Calculated properties

WC predicts that wolframite-type magnesium tungstate (P2/c) (+1% biaxial strain in the (001) plane) has a calculated minimum direct band gap of 3.502 eV. As measured, unstrained MgWO4 (wolframite, P2/c) has a band gap of 4.06 eV (direct, optical absorption).

LDA predicts that beta-dichromium nitride (-0.8% uniaxial strain along [0001]) has a calculated energy gap of 0.0 eV. Experimentally, unstrained Cr2N (P-31m) has a band gap of 0 eV (metallic, no gap).